DFT results

orthorhombic Ge3 La3 Pd1 in #44
functional: DFT (PBEsol)
density of states N(E) averaged over approximately E<sub>F</sub> ± 0.4 eV: 0.774 states/eV per atom